| Compound | Space group | Case | Theory | Remark | Result |
|---|---|---|---|---|---|
| lone Ti adatom on stepped Pt(111) at the B step (triangular microfacet) | - | - | transition-state theory on PBEsol | the same calculation in r2SCAN+rVV10 missed its lab check on barriers; the adatom is metastable, as it's lower once it enters or rearranges the surface; the prefactor is assumed, and may be tenfold off; only a scale, as the barrier is under 3 kT | exchange rate per path for step descent at 400 °C 3.3e+11 s⁻¹ |
| antiparallel bilayer of CdI2-type ZnBr2 on SnS2 sliding from AbC AcB to AbC BaC stacking | - | stacking notation starts at the bottom, capitals mark anions, common in-plane lattice imposed on the layers | LDA | not checked against measurements; the LDA lacks long-range dispersion | areal interlayer binding energy of the AbC AcB stacked bilayer 8.72 meV Å⁻² |
| PH3 adsorbed on bare tetragonal SrTiO3(001), SrO-ended | - | coverage 0.83 per nm², intact | r2SCAN+rVV10 in VASP | not checked against measurements; the real surface's reconstruction is left out | adsorption energy, negative when adsorption is favourable -0.41 eV |
| gold dialuminide (AuAl$_2$) | Fm$\bar{3}$m | isolated 0.69 nm thick (111) slab, 6 atomic layers, Al termination top and bottom, bulk-truncated d$_{12}$(Al–Au) = 0.87 Å | RPBE on rescaled r2SCAN geometries | - | Fermi-level DOS per atom 0.633 states/(eV atom) |
| unmodified gold (111) | - | ordered monolayer of the carboxylic acid C7HF5O2 (R-COOH → RCOO* + ½ H2, R = pentafluorophenyl), packing density 3.43 molecules/nm², 2 per supercell | rev-vdW-DF2 | this kind of calculation missed its lab check; without the herringbone reconstruction | molecular layer thickness, taken as the vertical distance from the uncoated surface's top atom to the layer's top atom, H not counted 8.4 angstrom |
| reaction Ti(cyclo[CCHCHCHCH])(Cp)* → Ti(Cp)* + cyclo[CCHCHCHCH]* on N/Ti-terminated TiN(100) | - | - | harmonic transition-state theory on optB88-vdW//rev-vdW-DF2 | the same calculation in rev-vdW-DF2 missed its lab check on barriers | log10 of the forward rate constant in s⁻¹ at 200 °C -2.9; log10 of the forward rate constant in s⁻¹ at 300 °C 0.0; log10 of the forward rate constant in s⁻¹ at 400 °C 2.1; log10 of the reverse rate coefficient in s⁻¹ per surface site at 300 °C, for unit coverages of the reacting species 12.5 |
| OH-terminated amorphous Al$_2$O$_3$ (7.2 OH nm⁻²) | - | band of the symmetric Si-C stretch of CH3 bonded to Si (mixed with the Al-O stretch of O bonded to Al and Si; one mode per cell) at the reacting site after the step O-H* + SiMe3(NMe2) → O-SiMe3* + HNMe2, 1.1 nm² surface cell | PBEsol | not checked against measurements; one small patch, and a learned potential made the glass; the product may have lower forms; rough, from few k-points | sum of the two in-plane components of the infrared intensity per cell 7.3 km/mol |
| elementary step CH$_3$CH(CH$_3$)OH* ⟶ CH$_3$CH(CH$_3$)O* + H* on a Ru(0001) surface precovered with hexafluoroacetylacetonate at 1.3 nm⁻² | - | 1.59 nm² cell, hfac: hexafluoroacetylacetonate | rev-vdW-DF2 | this method missed its lab check on clean surfaces' barriers; the barrier may be too high, as the path starts above the reactants' lowest state | intrinsic activation energy of the surface step, from the adsorbed reactant 1.05 eV |
| one N atom on free-standing monolayer h-BN with a four-atom hole (one N and its three neighbours) whose 6 rim atoms are replaced by O | - | - | RPBE-D3(0) on r2SCAN+rVV10 geometries | r2SCAN+rVV10 missed the one such barrier measured; the atom probably desorbs more easily than it passes; changing places with one of the sheet's atoms may be far easier; partly strain, at r2SCAN+rVV10's lattice constant | energy barrier for passing through the sheet from the landing site 0.70 eV |
| Hf$_{0.5}$Zr$_{0.5}$O$_2$/SiO$_2$/Si(001) | - | Hf atom (bonded to 6 O at 2.02 to 2.23 Å; 5.7 Å from the defect's centre; 4.8 Å into the amorphous Hf0.5Zr0.5O2 from the SiO2/Hf0.5Zr0.5O2 interface nearest the channel's upper face) at interstitial H (charge +1; 1.4 Å into the amorphous Hf0.5Zr0.5O2 from the SiO2/Hf0.5Zr0.5O2 interface nearest the channel's lower face) in a stack | HSE06 ΔSCF | atoms' shifts narrowly missed their lab check; one small model of the interface; without the defect, a final state kept from drawing electrons into an empty level; a final state kept from drawing electrons into an empty level; the frozen core made Hf's shifts 21% too large in test molecules | Hf 4f binding energy shift with respect to the same atom without the defect -0.03 eV |
| one Nb atom on free-standing monolayer 1H-MoSe2 with a vacancy of one Mo and three of its Se neighbours (cut from the upper face) | - | where it lands from above | r2SCAN+rVV10 | - | Bader charge on the Nb atom 1.18 e; Hirshfeld magnetic moment of Nb 0.20 μ_B; N↑ − N↓ 1 μ_B; shortest Nb–Se distance d$_{min}$ 2.53 angstrom; shortest Nb–Mo distance d$_{min}$ 2.72 angstrom |
| ordered Hf$_{0.5}$Zr$_{0.5}$O$_2$ | Pc | carbon–lanthanum complex (C$_\text{O}$–La$_\text{Hf}$), polar o-phase, (001) planes stacked Hf/Zr/Hf/Zr, q = -1, O site with 2 × d(Hf–O) of 2.12–2.24 Å and 2 × d(Zr–O) of 2.15–2.26 Å | r2SCAN | - | q$_{Bader}$(O) averaged over 2 atoms 2.4 Å from the defect center -1.33 e; QTAIM charge of a single Hf atom 2.6 Å away from the defect centre 2.50 e; QTAIM charge of a single Zr atom 2.6 Å away from the defect centre 2.49 e; net Bader charge of one oxygen atom located 2.7 Å from the center of the defect, for the lower-valued of 2 kinds of site there -1.30 e; q$_{Bader}$(O) for one atom 2.7 Å from the defect center (higher of 2 distinct values at this distance) -1.21 e; QTAIM charge of a single O atom 2.8 Å away from the defect centre -1.36 e |
| the gas-phase ligand exchange WHF5 + SiH4 → WH2F4 + SiH3F | - | - | CCSD(T)//ωB97X-D3(BJ) | not checked against measurements; its basis overbinds saddles with such heavy atoms, so the barrier is probably too low | Δ‡H at 298 K (singlet PES, referenced to separated reactants) 19.7 kJ/mol |
| single P adatom on the Zn(0001) surface | - | - | r2SCAN+rVV10 | this method missed its lab check on barriers | lowest hopping diffusion barrier 0.287 eV |
| amorphous In-Zn-O with In:Zn = 1:2 | - | O atom (bonded to 1 In and 3 Zn at 1.94 to 2.14 Å), non-defective cell, melt-quench realization 5 | r2SCAN with semicore states | such values missed their lab check; a learned potential made the glass | ¹⁷O QCC (C_Q) -1.25 MHz |
| amorphous mixed oxide of indium, gallium and zinc in the atomic proportions 5:1:6 | - | O atom (of a hydroxyl; neighbours In at 2.23 Å (which has 6 O), In at 2.30 Å (6 O), In at 2.48 Å (6 O); H at 0.974 Å; 0.97 Å from the defect) at interstitial H (charge +1; as a hydroxyl; nearest metals In at 2.6 Å, Zn at 2.7 Å, In at 2.8 Å, In at 2.8 Å and Ga at 2.9 Å) | r2SCAN ΔSCF | a learned potential made the glass; without the cell's charged background, about 0.2 eV higher per unit of positive charge | ΔBE(O 1s) relative to the O mean in the defect-free film 1.47 eV |